First-principles data

[HSE03] AgCuHfSe3 in Cmcm: theoretical band gap = 0.81 eV